First-principles data

At the binary-encounter-Bethe (BEB) theory on G0W0 levels//ωB97X-D3(BJ) level, gaseous PbOF (name: fluorooxolead) (remark: not checked against measurements; too low, as an outer core shell is left out) shows a k_ion (Maxwellian electrons, k_BT = 2 eV) of 1.1e-16 m³/s, a k_ion (Maxwellian electrons, k_BT = 3 eV) of 1.1e-15 m³/s, a k_ion (Maxwellian electrons, k_BT = 5 eV) of 7.7e-15 m³/s and a k_ion (Maxwellian electrons, k_BT = 10 eV) of 4.2e-14 m³/s.
According to PBEsol, the band of the symmetric C-H stretch of CH3 bonded to C (mixed with the symmetric C-H stretch of CH2 bonded to C and N; 2 modes per cell) at the reacting site after the step O-SiMe3* + SiH2(NEt2)2 → O-SiH2(NEt2)* + SiMe3(NEt2) (earlier: SiMe3(NMe2) binds at O-H and loses NMe2 as HNMe2) on (101)-oriented alpha-cristobalite SiO2 with 4.9 Q3 Si-OH surface sites per nm² (1.6 nm² surface cell) (remark: not checked against measurements; the product may have lower forms) has an out-of-plane IR intensity per cell of 7.7 km/mol.
At the r²SCAN+rVV10 level, the band of the O-H stretch of weakly hydrogen-bonded OH bonded to Ga (one mode per cell) at the reacting site before the step O-H* + HfCl4 → O-HfCl3* + HCl on amorphous InGaZnO4 with 6.9 OH per nm² (1.2 nm² cell) (remark: such values missed their lab check in r2SCAN+rVV10; one small patch, and a learned potential made the glass) shows a harmonic normal-mode frequency of 3688 1/cm and a ν̃_harm with H replaced by ²H of 2685 1/cm.
At the PBEsol on rescaled r²SCAN geometries level, brittle cleavage along a (111) sheet of Hf solutes occupying Ir lattice sites in Ir (No. 225) (Hf coverage 3.91 atoms nm⁻² or 1 per 4 primitive 1×1 cells, no net cell charge, cleavage through a 2.22 Å interlayer gap) (remark: the same calculation in r2SCAN missed its lab check) shows a segregation energy per Hf atom from the bulk to the relaxed fracture surface (negative for an embrittler) of -0.16 eV and a relative shift of the relaxed separation work from the pure-crystal value of -1.9 %.
At the r2SCAN level, substitutional Co on the Zn site (Co_Zn) in TeZn (No. 216) (most stable geometry for each charge state) (remark: not checked against measurements) shows a relaxation volume ΔV_rel of the 0 charge state of -3.8 Å³, a dE_f/dε for biaxial strain in the (001) plane, tension positive, q = 0 of 11 meV/% and a slope of defect formation energy vs. axial tensile strain, uniaxial stress in the [110] direction, q = 0 of 5 meV/%.
According to r²SCAN+rVV10, initially clean Ge(100)-p(2×2) with buckled dimers after adsorption of 6.3 I atoms per nm² (1.28 nm² supercell) has a Q_Bader (mean, before modification) of surface Ge that ends up bonded to 1 added I of 0.07 e, a mean QTAIM (Bader) atomic charge of surface Ge in the modified surface, 1 added I attached of 0.27 e, a mean Ge–Ge back-bond length before modification, for back bonds that stay intact, surface Ge bonded to 1 of the added I of 2.500 Å and a mean bond distance from surface Ge carrying 1 added I to its back-bonded Ge neighbors, intact bonds, after modification of 2.474 Å.
At the r²SCAN on HSE06 geometries level, N on O's site next to N on O's site in monoclinic ZrO2 (P21/c) (charge +2, spin 1, on the O site with 3 Zr at a mean 2.09 Å and the O site with 3 Zr at a mean 2.09 Å, about C1 symmetry, nucleus: N with 1 N at 1.26 Å and 3 Zr at 2.29 to 2.38 Å, part of the defect, 1.26 Å from the atom with the most spin) (remark: the ground state is unsure) shows a ¹⁴N nuclear quadrupole coupling constant of -1.49 MHz and a ∫(ρ↑ − ρ↓) dV over the atom's Voronoi cell of 0.719 electrons.
At the PBEsol level, the band of the bend of CH bonded to two C and Ru (mixed with the C-C stretch of CH bonded to two C and Ru; the 4th highest in wavenumber of 7 such; 6 modes per cell) at the reacting site after the step RuCp2 → Ru(C5H5)* + C5H5* on Ru(0001), with a quarter layer of O in hcp hollows (2×2) (1.0 nm² cell) (remark: such values missed their lab check in r2SCAN+rVV10; the product may have lower forms) shows a harmonic freq. (intensity-weighted avg.) of 1005 1/cm.
According to ωB97X-D3(BJ), the reactant complex of the gas-phase ligand exchange GaH2(C2H5) + BH3 → GaH3 + BH2CH2CH3 (singlet) has a S − S(separated reactants) at 298 K and 1 bar of -152.5 J/(mol K), an internuclear distance R(Ga–B) of the additional bond between the two reactant fragments of 2.20 Å, a Ga-B Mayer bond order (extra bond between the reactants) of 0.34, an internuclear distance R(H–B) of the additional bond between the two reactant fragments of 1.29 Å, a H-B Mayer bond order (extra bond between the reactants) of 0.53 and a net charge of the first reactant fragment from Hirshfeld population analysis of 0.23 e.
According to r²SCAN+rVV10, polar orthorhombic (Pca21) HfO2 with Nd on 6.25% of the cation sites and compensating vacancies on 1.56% of the O sites (biaxially strained (0%) (001) film, one Hf30Nd2O63 special quasi-random supercell, monodomain state, direction 1 the long axis and direction 3 the polar axis, with P measured from fluorite) (remark: not checked against measurements) has an e33 of -1.49 C/m², an e31 of -1.54 C/m², an e32 of -1.51 C/m², an e15 of -0.25 C/m² and an e24 of 0.59 C/m².
According to PBEsol on HSE06 geometries, an O vacancy with added F (charge +1; 5.7 Å into the amorphous SiO2 from the interface; nearest its centre are F at 0.2 Å, Si at 1.6 Å and O at 2.5 Å) in a stack of a-SiO2-coated a-InGaZnO4 (remark: atoms' shifts narrowly missed their lab check; one small model of the interface) has an initial-state Si 2p BE with the defect minus that without it, for one atom 1.6 Å from the defect center of 0.27 eV, an initial-state O 1s BE with the defect minus that without it, for one atom 2.5 Å from the defect center of 0.16 eV, an initial-state O 1s BE with the defect minus that without it, for one atom 2.6 Å from the defect center of 0.22 eV, an initial-state O 1s BE with the defect minus that without it, for one atom 2.7 Å from the defect center of 0.14 eV, an initial-state O 1s BE with the defect minus that without it, for one atom 2.8 Å from the defect center of 0.34 eV and an initial-state O 1s BE with the defect minus that without it, for one atom 2.9 Å from the defect center of 0.30 eV.
At the PBEsol level, the open [11-2] step on the (111) surface of CoSi2 (CaF2-type, unreconstructed vicinal (597), 13.2 Å wide terraces terminated by a complete Si-Co-Si trilayer, monolayer-high step, lowest-energy edge (PBEsol, midpoint of the chemical potential range), 1 extra Si per period beyond the bulk and terrace composition, least coordinated atom Si (CN = 5), at the Si site with CN = 7 within 2.76 Å) shows an outward displacement from the bulk position normal to the vicinal surface of 0.00 Å and an average change from bulk in the lengths of bonds to neighboring atoms of -0.6 %.
At the r²SCAN+rVV10 level, one triplet O2 molecule in glassy Na2Si2O5 (at one cell's bottleneck, in a ring of 1 Na, 5 Si and 6 O atoms, centred 1.99 Å from the nearest atom of the undisturbed glass, closest contact O to Na 2.40 Å, at the transition state) (remark: a learned potential made the glass; bonds of the glass change; the search can miss sites where the gas takes an electron or reacts) shows a total Bader charge of the molecule of -0.16 e, a ratio of the molecule's spin magnetic moment to its gas-phase value of 0.94, a molecular bond distance d_mol of 1.238 Å, a maximum displacement magnitude among the glass matrix atoms of 1.82 Å, a glass strain energy of 0.66 eV and a host distortion energy retained after the gas is removed of 0.20 eV.
At the dielectric-dependent r²SCAN hybrid on r²SCAN geometries level, Si on Al's site at the As core of the 90° Shockley partial in AlAs (F-43m) (Burgers vector 1/6⟨112⟩, line along ⟨110⟩, glide plane (111), core structure: glide set, with the double-period reconstruction, one defect per 16.1 Å of line) (remark: the same calculation in r2SCAN missed its lab check in Si; only the best place tried, as it's hardly bound or is repelled; includes the potential of a charged line, which depends on the cell) shows a binding energy to the dislocation in charge state +1 (positive = attractive) of 0.01 eV.
According to r²SCAN on r²SCAN+rVV10 geometries, a free-standing (001) slab of polar orthorhombic (Pca21) Hf0.5Zr0.5O2 with 6 cation layers (polar axis ∥ c, alternating Hf/Zr planes, 1 HF added per face per 26 Å², +/− faces from as-cut P) (remark: not checked against measurements; the film left that phase as it relaxed, and what it became depends on the search; sensitive to the arrangement of H) has a vacuum-level shift on going from the negatively to the positively polarised face of -0.36 eV.
According to rev-vdW-DF2//r²SCAN+rVV10, the etch step (*N)2(*NH)Si(OCH3) + HCl(g) → (*N)2(*NH)SiCl + CH3OH(g) (HCl replacing OCH3) on (0001)-oriented β-Si3N4 covered by NH2 and NH species at respective areal densities of 6.0 and 6.0 per nm² (cell area 1.50 nm²) (remark: r2SCAN+rVV10 missed its lab check on barriers; a higher saddle may lie on the way; the saddle may be that of another motion) has a transition-state energy relative to the separated reactants of 1.14 eV and an E_a,rev (from adsorbed products) of 1.44 eV.